First-principles data

MACE-MPA-0 (machine-learned potential) predicts that Li5 Pd1 (P-62m) has a lowest ω<sub>opt</sub>(Γ) (< 0 if imaginary) of 123.9 cm^-1.
DFT-r2SCAN gives Ag1 Ni1 Y2 (Amm2) (shear strain of +2.25% between the [001] and [100] directions) a lowest ω<sub>opt</sub>(Γ) (< 0 if imaginary) of 96.12 cm^-1.
PET-OMAD-S (machine-learned potential) predicts that Zr2Nb2VN5 (P3m1) has a lowest ω<sub>opt</sub>(Γ) (< 0 if imaginary) of 92.54 cm^-1.
DFT-r2SCAN predicts that As1 La2 O2 (I4/mmm) has a lowest ω<sub>opt</sub>(Γ) (< 0 if imaginary) of 75.64 cm^-1.
DFT-PBEsol predicts that Rh2 Sn1 Y1 (I4/mmm) (shear strain of +4.5% between the [110] and [001] directions) has a lowest ω<sub>opt</sub>(Γ) (< 0 if imaginary) of 116.2 cm^-1.
PET-OMat-S (machine-learned potential) predicts that Co1 Ir1 Si2 Sr1 (I-4m2) has a lowest ω<sub>opt</sub>(Γ) (< 0 if imaginary) of 134.6 cm^-1.
PET-OMat-S (machine-learned potential) predicts that Ba2 O4 V1 (I4/mmm) has a lowest ω<sub>opt</sub>(Γ) (< 0 if imaginary) of 95.14 cm^-1.
DFT-PBEsol gives Al4 Ir5 Zn1 (P4/mmm) a lowest ω<sub>opt</sub>(Γ) (< 0 if imaginary) of 64.73 cm^-1, a phonon resistivity ρ<sub>ph</sub> perpendicular to c at T = 300 K of 2.629 μΩ-cm, a phonon-limited resistivity along the c axis at 300 K of 3.120 μΩ-cm, an electron-phonon coupling strength λ of 0.061 and a conduction-electron mean free path at 300 K of 84.41 nm.
DFT (LDA) gives Br2 Sr1 (Fm-3m) (using the BaBr<sub>2</sub> cell parameters) a lowest ω<sub>opt</sub>(Γ) (< 0 if imaginary) of 79.85 cm^-1.
DFT-PBEsol gives KHg2AlS4 (I222) (at 1 GPa) a lowest ω<sub>opt</sub>(Γ) (< 0 if imaginary) of 38.96 cm^-1, an average ε<sub>∞</sub> of 6.025 and a long-wavelength refractive index n<sub>∞</sub> averaged over polarisation directions of 2.455.
PET-OMat-S+D3(BJ) (machine-learned potential) gives I6 Sn1 Sr2 (C2/m) (-1.5% (001) biaxial strain) a lowest ω<sub>opt</sub>(Γ) (< 0 if imaginary) of 20.96 cm^-1.
DFT-PBEsol predicts that Co1 H6 La1 (R-3m) (-0.5% (0001) biaxial strain) has a lowest ω<sub>opt</sub>(Γ) (< 0 if imaginary) of 106.3 cm^-1, an average ε<sub>∞</sub> of 8.529, a long-wavelength refractive index n<sub>∞</sub> averaged over polarisation directions of 2.920 and a signed birefringence (n<sub>ε</sub> − n<sub>ω</sub>) of 0.053.
DFT (LDA) gives Ag2 Cd1 Sn1 Te4 (I-42m) a lowest ω<sub>opt</sub>(Γ) (< 0 if imaginary) of 23.77 cm^-1.
HISS predicts that Co1 Ga1 Ru1 Ti1 (F-43m) (under 2 GPa) has a lowest ω<sub>opt</sub>(Γ) (< 0 if imaginary) of 242.7 cm^-1.
DFT-PBEsol gives fluorite-type CoSi2 (Fm-3m) a lowest ω<sub>opt</sub>(Γ) (< 0 if imaginary) of 340.2 cm^-1.
MACE-MPA-0 (machine-learned potential) gives Cu1 Ir2 Y2 (Immm) (ε = -4.5% along [010], all other strain components zero) a lowest ω<sub>opt</sub>(Γ) (< 0 if imaginary) of 83.41 cm^-1.
optB88-vdW gives Co1 V2 (I4/mcm) a lowest ω<sub>opt</sub>(Γ) (< 0 if imaginary) of 152.3 cm^-1.
B3LYP predicts that B2 Ca1 Ge1 O6 (R-3) has a lowest ω<sub>opt</sub>(Γ) (< 0 if imaginary) of 185.8 cm^-1.
PET-OMAD-S (machine-learned potential) predicts that WPt2 (Immm) (-2.25% uniaxial strain along [100]) has a lowest ω<sub>opt</sub>(Γ) (< 0 if imaginary) of 107.5 cm^-1.
DFT-r2SCAN gives Al6 Co1 Pt4 Rh1 (I4/mmm) a lowest ω<sub>opt</sub>(Γ) (< 0 if imaginary) of 38.59 cm^-1.
PBE0 gives Ag2Cu2TiSe4 (I-42m) (on the lattice of Ag2Cu2TiS4) a lowest ω<sub>opt</sub>(Γ) (< 0 if imaginary) of 26.06 cm^-1.
DFT-r2SCAN gives Hf5 Pt3 (P-4m2) a lowest ω<sub>opt</sub>(Γ) (< 0 if imaginary) of 61.66 cm^-1.
DFT-r2SCAN predicts that Ag1 Cu1 Rb2 Se4 Zn2 (C2/m) has a lowest ω<sub>opt</sub>(Γ) (< 0 if imaginary) of 22.67 cm^-1, an average ε<sub>∞</sub> of 5.013 and a long-wavelength refractive index n<sub>∞</sub> averaged over polarisation directions of 2.239.
PET-OMat-S (machine-learned potential) predicts that Al1 B2 Ga1 N4 (Amm2) (-2.25% (001) biaxial strain) has a lowest ω<sub>opt</sub>(Γ) (< 0 if imaginary) of 183.0 cm^-1.
HISS predicts that Al3 Ca1 Os2 (P4/mmm) has a lowest ω<sub>opt</sub>(Γ) (< 0 if imaginary) of 81.55 cm^-1.
DFT-r2SCAN gives zinc-blende CdTe (F-43m) (+1.5% uniaxial strain along [110]) a lowest ω<sub>opt</sub>(Γ) (< 0 if imaginary) of 134.0 cm^-1.
DFT-PBEsol predicts that Cs3 Fr2 H6 Na1 (Cm) has a lowest ω<sub>opt</sub>(Γ) (< 0 if imaginary) of -105.3 cm^-1, an average ε<sub>∞</sub> of 3.621 and a long-wavelength refractive index n<sub>∞</sub> averaged over polarisation directions of 1.903.
DFT-PBEsol gives NiAs-type IrSb (uniaxially strained by +3.6% along [1-100]) a lowest ω<sub>opt</sub>(Γ) (< 0 if imaginary) of 12.09 cm^-1.
DFT-PBEsol predicts that B11 TiAg (uniaxially strained by +0.8% along [110]) has a lowest ω<sub>opt</sub>(Γ) (< 0 if imaginary) of 96.33 cm^-1.
LDA+SOC gives zinc blende HgS (+3% (001) biaxial strain) a lowest ω<sub>opt</sub>(Γ) (< 0 if imaginary) of 159.0 cm^-1.
DFT-r2SCAN predicts that Cd1 O5 Zn4 (R3m) has a lowest ω<sub>opt</sub>(Γ) (< 0 if imaginary) of 36.65 cm^-1, an average lattice thermal conductivity at 300 K of 12.91 W/mK, a κ<sub>lat</sub> ⊥ c at 300 K of 16.26 W/mK and a Tr(κ<sub>L</sub>)/3 at 300 K with zero isotopic mass variance of 13.76 W/mK.
SOGGA predicts that In2Al2PAs3 (P3m1) has a lowest ω<sub>opt</sub>(Γ) (< 0 if imaginary) of 37.33 cm^-1.